Compound; Space group; Case; Theory; Result
ZrAgAl; No. 187; (10-10) surface, outermost layer half a layer of Ag, subsurface Al; r²SCAN; vacuum work function 3.9 eV
Nb2AlC MAX phase; P63/mmc; (0001) surface, ending in Al over Nb; r²SCAN; vacuum work function 4.2 eV
Lu₂BiO₂; No. 139; (001) surface, outermost layer Bi, subsurface Lu; r²SCAN; vacuum work function 4.9 eV
zinc-blende CdTe; F-43m; vacancy of Te next to interstitial H; HSE; "complex binding energy (> 0 is attractive) for (V_Te–Hᵢ)••• formed from V_Te•• + Hᵢ• -0.55 eV; complex binding energy (> 0 is attractive) for (V_Te–Hᵢ)• formed from V_Te× + Hᵢ• 1.57 eV; complex binding energy (> 0 is attractive) for (V_Te–Hᵢ)′ formed from V_Te× + Hᵢ′ 1.30 eV"